the gas-phase dissociative ionization e⁻ + (CF3)2CO → CF3C(O)CF2 + F⁺ + 2 e⁻ (parent molecule: hexafluoroacetone) was studied in r²SCAN-D4//ωB97X-D3(BJ), where its 0 K thermochemical threshold energy equals 22.02 eV.
the product complex of the gas-phase abstraction WOCl4 + SiH3 → WOCl3 + SiH3Cl (doublet) was studied in r²SCAN-D4//ωB97X-D3(BJ) (remark: not checked against measurements; strong spin-orbit coupling is left out), where its H_rel (298 K, separated reactants as zero) equals -169.6 kJ/mol.
Within DD-r²SCAN, niobium incorporated on the aluminum sublattice in corundum (Al2O3) (energetically preferred configuration in each charge state) (remark: not checked against measurements) is found to have a trap level Et − Ev (2+/+) of 4.43 eV, a pressure derivative of the (+2/+1) level position above the valence-band maximum of 0 meV/GPa and a pressure coefficient of the depth of the (+2/+1) charge transition level below the conduction band edge of 50 meV/GPa.
Si on Ga's site next to interstitial O in beta-Ga2O3 in C2/m (charge 0, spin 1/2, on the Ga site with 4 O at a mean 1.84 Å, about C1 symmetry, nucleus: Ga with 6 O at 1.93 to 2.12 Å, 2.6 Å from the atom with the most spin) was studied in r²SCAN on HSE06 geometries (remark: this charge is never the stable one; the isotropic part lacks core polarization; in a test radical the isotropic part was over 25% off the all-electron value), where its A_iso(⁶⁹Ga) equals -19.8 MHz and its anisotropic part (A∥ − a_iso)/2 of the ⁶⁹Ga hyperfine interaction equals -0.51 MHz.
Within r²SCAN+rVV10//rev-vdW-DF2, Mo(N(CH3)2)4 adsorbed on Mo(110) precovered with 4.6 NH per nm² (supercell area of 1.75 nm²) (remark: the same calculation in rev-vdW-DF2 missed its lab check on clean surfaces; an adsorbed state may be short-lived) is found to have a ΔE_ads relative to the clean surface (positive = weaker adsorption) of 1.24 eV.
gaseous AcOnBu⁺ (doublet, rearranged, cation of: butyl acetate) was studied in ωB97X-D3(BJ), where its shortest d(C–H) equals 1.095 Å, its shortest C-C distance equals 1.484 Å and its shortest d(C–O) equals 1.279 Å.
Within PBE0-D3(BJ)//ωB97X-D3(BJ), the gas-phase dissociative electron attachment e⁻ + AlH2(NH2) → AlH2⁻ + NH2 (remark: not checked against measurements) is found to have a 0 K thermochemical threshold energy of 3.46 eV.
Interstitial silver in α-Si3N4 in P31c, no. 159 was studied in HSE06 (remark: a lower state may be missing; a charge may not be stable; this method missed its lab check on levels), where its ZPL for capture of a valence-band hole (initial charge state 0) equals 4.89 eV, its relaxation energy for hole capture in charge state 0 equals 0.84 eV, its ⟨ħω⟩ (h⁺ capture, initial q = 0) equals 75 meV, its HR factor S, lower limit (h⁺ capture, charge state 0) equals 11.3, its classical NMP hole-capture barrier (initial charge state 0) equals 4.84 eV and its PL band maximum ħω_max for radiative capture of a VBM hole in charge state 0 equals 4.04 eV.